Calculated properties

Q: What does MACE-MPA-0 (machine-learned potential) give for hexagonal Cu2SSe (No. 187) (remark: doubtful: it relaxed to a cell whose proportions differ from the given one's by over 8%; without LO-TO splitting)?
A: The top zone-centre optical mode is 194 cm⁻¹.

Q: What does PBEsol give for tetragonal HfCrFe2 (No. 123) (uniaxially strained by -3.6% along [001]) (remark: without LO-TO splitting)?
A: The top zone-centre optical mode is 287 cm⁻¹.

Q: What does MACE-MPA-0 (machine-learned potential) give for rhombohedral La2GaYO6 (No. 148) (remark: without LO-TO splitting)?
A: The top zone-centre optical mode is 623 cm⁻¹.

Q: What does MACE-MPA-0 (machine-learned potential) give for monoclinic VInAs (No. 5) (remark: doubtful: it relaxed to a cell whose proportions differ from the given one's by over 8%; without LO-TO splitting)?
A: The top zone-centre optical mode is 194 cm⁻¹.

Task: estimate the PET-MAD-S 1.6+D3(BJ) (machine-learned potential) result for trigonal GaAlP2 (No. 156) (fixed GaAlAs2 cell) (remark: without LO-TO splitting).
Answer: top zone-centre optical mode 386 cm⁻¹

Task: estimate the PET-OMat-S (machine-learned potential) result for monoclinic Ga4PAs2Sb (No. 8) (remark: without LO-TO splitting).
Answer: top zone-centre optical mode 330 cm⁻¹

Q: What does PET-OMat-S+D3(BJ) (machine-learned potential) give for rhombohedral Sb2Se2Te (No. 166) (biaxially strained by +3% in the (0001) plane) (remark: without LO-TO splitting)?
A: The top zone-centre optical mode is 168 cm⁻¹.

Q: What does PBEsol give for rhombohedral Ba2STe (No. 166) (biaxially strained by +1.5% in the (0001) plane) (remark: without LO-TO splitting)?
A: The top zone-centre optical mode is 163 cm⁻¹.